DFT results

H-covered Ru(0001) (θ = 1 ML, fcc sites), surface Ru atom (bonded to 2 H and 9 Ru, and to C of the adsorbate; level with the adsorbate-free surface's top heavy atom; one of 3 alike) beside intact adsorbed CH2, adsorbed at a surface density of 0.99 × 10¹⁴ per cm²; r²SCAN+rVV10 (remark: a bond of the surface opens); r(Ru-H) 1.91 angstrom; min. Ru-Ru bond distance 2.62 angstrom; Ru-Ru bond length (max) 2.74 angstrom; Ru–C bond length to the adsorbate 2.32 angstrom
clean RuAl(110), surface Ru atom (bonded to H, 6 Al and 4 Ru; 0.1 Å above the adsorbate-free surface's top heavy atom; one of 2 alike) beside intact adsorbed GaEt3, adsorbed at a surface density of 1.00 × 10¹⁴ per cm²; r²SCAN+rVV10 (remark: partly dissociated, with a bond stretched by over 18%; at best metastable, as a reacted form is lower); r(Ru-H) 2.02 angstrom; shortest Ru–Al bond length 2.56 angstrom; max. Ru-Al bond distance 2.61 angstrom; min. Ru-Ru bond distance 2.89 angstrom; Ru-Ru bond length (max) 3.02 angstrom